Simulation summary

formula; space group; system; functional; result
HfCuGeP; P4/nmm; -; DFT (r2SCAN); mean atomic volume 15.4 Å³ per atom
Mg₄HgIn; Amm2, orthorhombic; -; DFT (r2SCAN); "D_calc 5.29 g/cm³; cohesion energy 1.75 eV atom⁻¹; density of states at the Fermi energy 0.373 per eV per atom"
PdSn₂; Fm3̄m, cubic; -; DFT (r2SCAN); "solar absorptivity of a planar surface 33 %; Q_LSP (−ε′/ε″) at 633 nm 0.17; reflectance (633 nm) 64 %; visible light transmission (VLT) at 10 nm film thickness 16 %"
CaPbTi₂O₆; Amm2, orthorhombic; -; G0W0 with spin-orbit coupling; theoretical VBM–CBM gap 4.02 eV
Rb₃AgPdO₄; Cmcm, orthorhombic; -; DFT (r2SCAN); mean atomic volume 19.6 Å³ per atom
CsTaO₃; R3m, rhombohedral; -; DFT (r2SCAN); theoretical minimum direct band gap 4.05 eV
Ag₂PdCl₄; P4/mmm, tetragonal; -; r2SCAN+rVV10; "D_calc 5.02 g/cm³; signed distance to the hull of all other phases (positive above) 63 meV atom⁻¹; cohesion energy 2.92 eV atom⁻¹"
BaMgPb; P4/nmm, tetragonal; -; r2SCAN+rVV10; mean atomic volume 33.5 Å³ per atom
HfSeS; P3m1, trigonal; -; DFT (r2SCAN); "D_calc 6.40 g/cm³; signed distance to the hull of all other phases (positive above) 2 meV atom⁻¹; cohesion energy 5.63 eV atom⁻¹"
TbTa₂SbO₈; C2, monoclinic; -; DFT (r2SCAN); ΔHf -2.93 eV atom⁻¹
Fe2PdCu; I4/mmm; -; DFT (r2SCAN); ΔHf 0.01 eV atom⁻¹
LiAlF4; I-4; -; r2SCAN+rVV10; "frequency of the softest optical mode at the Brillouin-zone center 33 cm⁻¹; highest zone-centre vibrational frequency including the LO shift 850 cm⁻¹"
ordered NaBr₀.₂Cl₀.₈; R3̄m, rhombohedral; -; DFT (r2SCAN); "D_calc 2.45 g/cm³; signed distance to the hull of all other phases (positive above) 4 meV atom⁻¹; cohesion energy 3.23 eV atom⁻¹"
D023 HfAl3; I4/mmm; -; r2SCAN with the coupling to phonons; γ (r2SCAN) 3.02 mJ/(mol K²)
La₂ZnO₄; Cmce, orthorhombic; -; hybrid DFT (HSE06); theoretical VBM–CBM gap 3.28 eV
La₄Zn; I4/mmm, tetragonal; -; DFT (r2SCAN); "D_calc 6.26 g/cm³; cohesion energy 3.57 eV atom⁻¹"
Mg₇H₁₂F₂; Cm, monoclinic; -; hybrid DFT (HSE06); "theoretical minimum direct band gap 5.90 eV; D_calc 1.13 g/cm³; signed distance to the hull of all other phases (positive above) 49 meV atom⁻¹"
Si₃AsP₂Cl₃; P31m, trigonal; -; r2SCAN+rVV10; "electron DOS mass 2.15 m_0; lightest principal electron mass 0.23 m_0; electron effective mass in the heaviest direction 2.70 m_0; energy separation to the next conduction band at the CBM 0.97 eV; density of states effective mass of holes mdh 1.48 m_0; effective hole mass mh* along the direction of smallest mass 0.85 m_0"
ZnBe₄Se₅; Imm2, orthorhombic; temperature: 300, bands: hse06, carriers: holes, doping: 19; AMSET (r2SCAN's bands fitted to HSE06's, with spin-orbit coupling); "AMSET hole drift mobility at T = 300 K 106 cm²/Vs; hole mobility μh at 300 K along the second-highest-mobility axis (AMSET) 74 cm²/Vs; polar optical phonon (POP) fraction of intrinsic hole scattering at 300 K 88 %; polar optical phonon scattering rate of holes in the pure crystal at 300 K 27.4 per ps; μp from AMSET at 300 K and 10¹⁹ holes/cm³ 54 cm²/Vs; hole conductivity σp from AMSET (10¹⁹ holes/cm³, 300 K) 87 S/cm"
AgBiSCl2; Cmcm; -; hybrid DFT (HSE06); theoretical VBM–CBM gap 2.05 eV
Sr₃Ge₃H₂; C2/m, monoclinic; -; r2SCAN+rVV10; mean atomic volume 23.8 Å³ per atom
HgBeCl3; C2/m; -; the Bethe-Salpeter equation (on r2SCAN's bands); "BSE binding energy of the lowest singlet exciton 1.066 eV; splitting between the lowest singlet and the lowest bright exciton 0.000 meV; energy difference ΔE between the first non-dark singlet state and the lowest singlet state 0.000 meV; total oscillator strength density of the lowest-lying bright exciton 4.06 per nm³; oscillator strength f of the lowest-energy bright exciton, maximized over light polarization 12.2 per nm³; energy of the lowest singlet exciton relative to the lowest triplet 550.0 meV"
CaY₃Pd₄; Im3̄m, cubic; wavelength: 633, thickness: 10; DFT (PBEsol); "b* 16; CIELAB chroma C*ab 17; solar absorptivity of a planar surface 39 %; visible light transmission (VLT) at 10 nm film thickness 48 %; width of the spectral range with hyperbolic behavior 0.00 eV; variation of reflectance R with polarisation at 633 nm 0 points"
TaFeRu₂; Fm3̄m, cubic; -; phonons alone in PBEsol, with the spins held in order, at 300 K; "phonon contribution to the electrical resistivity at 300 K 16.25 μΩ·cm; electron mean free path due to electron-phonon scattering at 300 K 11.7 nm"